Computed values

With HSE, we obtain for substitutional Ti on an Ga site near the amorphous HfO2/amorphous InGa3Zn2O8 interface (at a depth of 0.5 Å in amorphous InGa3Zn2O8 from interface 2, 4-fold coordinated by O) (remark: one site in one model; one charge is only metastable; the glass itself may hold the carrier; includes a wider rearrangement of the stack; not converged with the cell's size) a trap energy ET − EV for the +1/0 transition, with respect to the a-InGa3Zn2O8 valence band of 3.71 eV, a trap level (+1/0) below EC of a-InGa3Zn2O8 of -0.85 eV, a trap energy ET − EV for the +1/0 transition, with respect to the a-HfO2 valence band of 3.63 eV and a trap level (+1/0) below EC of a-HfO2 of 1.93 eV.